First-principles data

At the r²SCAN level, H in an interstitial position in Sc2Ni2In (P4/mbm) shows an Eb of one added H atom of 0.52 eV, a relaxation volume Ω_rel of an interstitial hydrogen atom of 2.0 Å^3 and a total magnetic moment of the cell with one extra H atom relative to the pristine cell of 0.00 μ_B.
According to GGA-PBE, the (331) surface of MgAg2Cd (Fm-3m) has a surface energy γ of 0.85 J/m^2.
According to GGA-PBE, the Cs4LiSiO4(100) surface (P-1) has an electron work function of 1.80 eV.
At the HSE level, PbLa2F2 (P-3m1) shows a theoretical energy band gap of 0.32 eV.
At the r2SCAN+rVV10 level, the SrPd3O4(211) surface (Pm-3n) shows an electron work function of 4.59 eV.
According to r2SCAN+rVV10, InZrF7 (P2_1) has an energy separation between the highest and second-highest valence bands at the VBM k-point of 0.10 eV, a minimum CB to CB+1 separation ΔE_min around the CBM of 1.07 eV, a minimum VB1–VB2 splitting over states near the VBM of 0.00 eV, an absolute CBM offset between spin channels of 0.00 eV and a splitting between the spin-up and spin-down valence band maxima of 0.00 eV.
According to r2SCAN+rVV10, r-BS (R-3m) has a magnetic moment per atom of 0.00 μB per atom.
At the r²SCAN level, Ca2Pd3Ga (R-3m) shows a density of 6.93 g/cm³, a signed distance to the hull of all other phases (positive above) of -49 meV atom⁻¹, an E_coh of 4.03 eV per atom and a density of states at the Fermi energy of 0.41 per eV per atom.
At the r²SCAN level, the YRu2Si2(001) surface (I4/mmm) (terminated at a different atomic plane) shows a surface energy γ of 1.69 J/m^2.
According to r2SCAN+rVV10, Heusler Ru2TiSn has a volume of 15.2 Å3/atom.
At the HSE level, Cu2SnO3 (C2/m) shows a theoretical energy band gap of 0.74 eV.
According to HSE06 defect energies in mass action, 4H-SiC with aluminum doping of 10^18.4 cm⁻³ for a growth temperature of 1850 °C and an anion share of 1 has a base-10 logarithm of the hole concentration per cm³ of 17.34, a decimal logarithm of the compensation charge density in cm⁻³ of 13.05 and a chemical potential excess over saturation of -1.15 eV.
According to r²SCAN, wurtz-stannite Ag2CdGeS4 has a ΔEf of -0.45 eV per atom.
At the r²SCAN level, PbNbS2 (P3m1) shows a density of 6.81 g/cm³, a signed distance to the hull of all other phases (positive above) of 38 meV atom⁻¹, an E_coh of 4.80 eV per atom and a density of states at the Fermi energy of 0.39 per eV per atom.
At the r²SCAN level, Ba2ScO2(BO3) (Pnma) shows a magnetic moment per atom of 0.00 μB per atom.
According to r2SCAN+U, BeCrO4 (beryllium chromate) (I-4) has a ΔEf of -2.04 eV per atom.
At the PBE level, the C_B(0,0) C_B(1,1) C_B(2,0) C_N(0,-1) C_N(0,0) C_N(1,1) defect in hBN under (+1, 0)% strain shows a ZPL of 1.755 eV, a Huang–Rhys parameter S of 2.44, a dipole moment change on excitation of 15.2 D and a triplet-state energy of 1.36 eV.
At the r²SCAN level, a neutral missing O atom in corundum-type Mg4Nb2O9 shows a net magnetic moment of the vacancy supercell relative to the pristine supercell of 0.00 μ_B.
According to GGA-PBEsol, MgCd3S3Te on Ga3InAs3Sb at −1.5% strain, cation first has an absolute strain in the barrier layer of 2.77 %.
According to r2SCAN+rVV10, Na2PbCl6 (sodium hexachloroplumbate) (P2_1/c) has a volume of 24.9 Å3/atom.
According to r2SCAN+rVV10, K2PtF6 (potassium hexafluoroplatinate(IV)) (P-3m1) has a STH binding energy of 0.87 eV and a hole polaron level above the VBM of 1.96 eV.
According to r²SCAN, NaAgO2 (C2/m) has a magnetic moment per atom of 0.00 μB per atom.
At the r2SCAN+rVV10 level, the ZrVP(001) surface (Pnma) shows an electron work function of 3.89 eV.
At the r²SCAN level, Ti2W4Al2C5 (P-6m2) shows a volume of 11.8 Å3/atom.